Q: What does r2SCAN give for Ga₂SbSc₅ (Cmcm, No. 63)?
A: The net magnetization is 0.00 Bohr magnetons per atom.

Task: estimate the r2SCAN+rVV10 result for barium chromate(V) (Ba₃Cr₂O₈) (R3̄m, No. 166) (remark: the magnetic order is undecided).
Answer: net magnetization 0.00 Bohr magnetons per atom

Task: estimate the r2SCAN result for cubic scandium dodecaboride.
Answer: net magnetization 0.00 Bohr magnetons per atom

Q: What does LDA give for MnSi₁₁Y₂₀ (Amm2, No. 38)?
A: The net magnetization is 0.00 Bohr magnetons per atom.

Task: estimate the r2SCAN result for Au₅GaZn (Cmcm, No. 63).
Answer: net magnetization 0.00 Bohr magnetons per atom

Q: What does r2SCAN give for CdGeIn₂N₄ (Pmn2₁, No. 31)?
A: The net magnetization is 0.00 Bohr magnetons per atom.

Q: What does PBEsol give for CsCl-type AlY?
A: The net magnetization is 0.00 Bohr magnetons per atom.

Task: estimate the r2SCAN result for CdO₄₀Si₈Zn₁₅ (P1, No. 1).
Answer: net magnetization 0.00 Bohr magnetons per atom

Q: What does r2SCAN+U+rVV10 give for neodymium chromite (NdCrO₃) (Pnma, No. 62) (remark: 4f moments left out)?
A: The net magnetization is 0.00 Bohr magnetons per atom.

Task: estimate the r2SCAN result for MoTiZr (P4/nmm, No. 129) (remark: the magnetic order is undecided).
Answer: net magnetization 0.27 Bohr magnetons per atom

Task: estimate the r2SCAN+rVV10 result for WBSe (R-3m).
Answer: net magnetization 0.00 Bohr magnetons per atom

Task: estimate the r2SCAN result for Ga₄KPt₄ (I422, No. 97).
Answer: net magnetization 0.00 Bohr magnetons per atom

Task: estimate the r2SCAN result for Cu₂Mn₅NdO₁₂ (Immm, No. 71) (remark: 4f moments left out).
Answer: net magnetization 0.80 Bohr magnetons per atom

Q: What does HSE06+D3 give for sulvanite Cu3NbS4 (P-43m)?
A: The net magnetization is 0.00 Bohr magnetons per atom.

Task: estimate the PBEsol result for RuSi₂Y (P2₁/m, No. 11).
Answer: net magnetization 0.00 Bohr magnetons per atom

Q: What does r2SCAN0 give for CrO₃₂Si₇Sr₁₆ (P1, No. 1) (remark: the magnetic order is undecided)?
A: The net magnetization is 0.04 Bohr magnetons per atom.